HgAl2S4 in I-42m, (110) surface, slab: large | r2SCAN+rVV10 | E_ads of NH3 (this calculation's functional): -1.44 eV